HSE06-D3(BJ)//r²SCAN+rVV10 predicts that the etch step (*O)3SiCl + HF(g) + H2O(g) → (*O)3SiF + HCl(g) + H2O(g) (HF replacing Cl, with H2O as the proton's relay) on (101) face of low cristobalite (SiO2) bearing 4.9 Cl atoms per nm² (cell area 1.63 nm²) (remark: r2SCAN+rVV10 missed its lab check on barriers; a higher saddle may lie on the way) has an activation energy from the adsorbed state of 0.86 eV, an E(TS) − E(separated reactants) of 0.15 eV and an activation energy of the reverse reaction starting from the adsorbed products of 1.16 eV.
r²SCAN+rVV10 predicts that the reaction Si-H* + InMe3 → Si-InMe2* + CH4 (ligand exchange on a hydrogen-ended surface) on Si(100)-(2×1), with one H on each dimer atom (1.18 nm² cell) (remark: not checked against measurements) has an activation energy from the adsorbed state of 1.02 eV, an apparent activation energy (TS relative to the separated reactants) of 0.54 eV, a reverse reaction barrier relative to the adsorbed product state of 1.96 eV and an overall reaction barrier, maximum energy rise from any state to a subsequent state, including product desorption of 1.02 eV.